According to r2SCAN, copper zinc silicon sulfide (Cu2ZnSiS4) (space group Pc) has a slope of Eg(T) at 300 K from lattice expansion alone of -0.16 meV/K, a lattice expansion contribution to the zero-point renormalization of the band gap of -39 meV and a band gap shift at 300 K due to zero-point and thermal lattice expansion of -66 meV. According to r2SCAN, B13N2 (space group C2/m) has a net spin moment of 0.00 μB/atom. At the r2SCAN + spin-orbit coupling level, holes in AgCd2GaSe4 (space group I-42m) (remark: The undoped crystal's own electrons and holes change the coefficient by 10 μV/K or more up to 10¹⁸ per cm³ at 900 K, and the second set's often at heavier doping and lower temperature too. Those values hang on the gap, and on giving electrons and holes the same relaxation time. r2SCAN usually makes a gap too narrow. HSE06 gives these bands a gap of 1.39 eV) shows a peak τ-scaled power factor σS²/τ at 300 K under the constraint abs(S) ≥ 100 μV K⁻¹ of 8.1 ×10¹⁰ W/(m K² s). According to HSE06 + spin-orbit coupling, holes in PtS2 (space group R-3m) has a max. power factor/τ (T = 300 K) of 27 ×10¹⁰ W/(m K² s), a max. power factor/τ (T = 600 K) of 56 ×10¹⁰ W/(m K² s) and a max. power factor/τ (T = 900 K) of 77 ×10¹⁰ W/(m K² s). According to r2SCAN+U, BaCo(SO4)2 (space group P-1) has an rms atomic displacement of barium per Cartesian direction at 0 K of 0.042 Å, an rms atomic displacement of cobalt per Cartesian direction at 0 K of 0.044 Å, an rms atomic displacement of sulfur per Cartesian direction at 0 K of 0.043 Å and an rms atomic displacement of oxygen per Cartesian direction at 0 K of 0.065 Å. At the HSE06 + spin-orbit coupling level, p-type carriers in Cd4Te2SeS (space group I-42m) shows a thermopower S with 1e+18 carriers/cm³ at 300 K of 387 μV K⁻¹, a thermopower S with 1e+19 carriers/cm³ at 300 K of 211 μV K⁻¹, a thermopower S with 1e+20 carriers/cm³ at 300 K of 107 μV K⁻¹ and a thermopower S with 1e+21 carriers/cm³ at 300 K of 41 μV K⁻¹. At the r2SCAN level, SnMgTeO6 (space group P321) shows an rms atomic displacement of magnesium per Cartesian direction at 298 K of 0.076 Å, an rms atomic displacement of tin per Cartesian direction at 298 K of 0.058 Å, an rms atomic displacement of tellurium per Cartesian direction at 298 K of 0.054 Å and an rms atomic displacement of oxygen per Cartesian direction at 298 K of 0.073 Å. At the r2SCAN level, RbZn2BO3Cl2 (space group R32) shows a vibrational Helmholtz free energy at 50 K of 64 meV per atom, a vibrational Helmholtz free energy at 100 K of 60 meV per atom, a vibrational Helmholtz free energy at 200 K of 43 meV per atom, a vibrational Helmholtz free energy at 298 K of 18 meV per atom, a vibrational Helmholtz free energy at 600 K of -97 meV per atom and a vibrational Helmholtz free energy at 1000 K of -303 meV per atom.